Computed values

| Crystal | Case | Theory | Remark | lg θ<sub>eq</sub> for molecular adsorption at 250 °C, with no reactions considered |
|---|---|---|---|---|
| bare Cu(111) | (cyclopentadienyl)tris(dimethylamido)hafnium adsorbed on a full inhibitor layer of octylphosphonic acid (bound by OctPO3H2 → PC8H18O3* + ½ H2; 5.4 per nm²), 1.48 nm² cell, gas at 10 Pa | transition-state theory on rev-vdW-DF2//r²SCAN+rVV10 | not checked against measurements; with estimated vibrations | -11.2 |